DFT results

RPBE-D3//r²SCAN+rVV10 predicts that pyrrole adsorbed on bare monoclinic HfO2(-111) (coverage 0.76 per nm², intact) has an adsorption energy (negative if bound) of -1.06 eV.
rev-vdW-DF2 gives the band of the bend of CH bonded to two C and Ru (mixed with the wag of CH2 bonded to two C; the 2nd highest in wavenumber of 8 such; one mode per cell) at the reacting site after the step Ru(chd)(CO)3 → Ru(chd)(CO)2* + CO (chd = 1,3-cyclohexadiene) on hydroxylated (101) face of α-cristobalite SiO2 with 4.9 OH nm⁻² present as single silanols (A_cell = 1.6 nm²) (remark: such values missed their lab check in r2SCAN+rVV10; the product may have lower forms) a harmonic wavenumber of 1312 cm-1.